DFT results

[hybrid DFT (HSE06)] wurtzite CdS, Ti interstitial defect (remark: this charge state isn't settled): nearest-neighbour Ti–S distance, charge state +3 = 2.38 Å, nearest-neighbour Ti–S distance, charge state +2 = 2.69 Å